- Ni2AuCu intermetallic (space group I-4m2): HSE06 calculated VBM–CBM gap 0.0 eV